{"formula": "wurtzite GaN with Sr on 8.33% of the cation sites and Zr on 8.33% of the cation sites", "case": "stress-free, one quasi-random Ga40Sr4Zr4N48 cell", "xc": "r2SCAN+rVV10", "remark": "not checked against measurements", "longitudinal acoustic velocity along c (open circuit) [km/s]": 7.15}
{"formula": "wz-GaN:Sr,Sn with 16.7% Sr and 16.7% Sn as percentages of all cation sites", "case": "fully relaxed Ga₃₂Sr₈Sn₈N₄₈ supercell, one special quasi-random structure", "xc": "r2SCAN+rVV10", "remark": "not checked against measurements; the gap is narrow, which makes responses unsure; linear only in small strains", "longitudinal acoustic velocity along c (open circuit) [km/s]": 6.28}
{"formula": "wz-GaN:Sr,Ge with 4.17% Sr and 4.17% Ge as percentages of all cation sites", "case": "fully relaxed Ga₄₄Sr₂Ge₂N₄₈ supercell, one special quasi-random structure", "xc": "DFT-LDA", "remark": "not checked against measurements", "longitudinal acoustic velocity along c (open circuit) [km/s]": 7.80}
{"formula": "wz-GaN:Sr,Hf with 8.33% Sr and 8.33% Hf as percentages of all cation sites", "case": "fully relaxed Ga₄₀Sr₄Hf₄N₄₈ supercell, one special quasi-random structure", "xc": "DFT (PBEsol)", "remark": "not checked against measurements", "longitudinal acoustic velocity along c (open circuit) [km/s]": 6.70}
{"formula": "wurtzite AlN:Mg,Hf (25 cation% Mg, 25 cation% Hf, substituted as whole cation columns along c)", "case": "unstrained Al₂₄Mg₁₂Hf₁₂N₄₈ supercell", "xc": "r2SCAN+rVV10", "longitudinal acoustic velocity along c (open circuit) [km/s]": 6.93}
{"formula": "wz-GaN:Be,Ge with 16.7% Be and 16.7% Ge as percentages of all cation sites", "case": "fully relaxed Ga₃₂Be₈Ge₈N₄₈ supercell, one special quasi-random structure", "xc": "DFT-LDA", "remark": "not checked against measurements", "longitudinal acoustic velocity along c (open circuit) [km/s]": 8.37}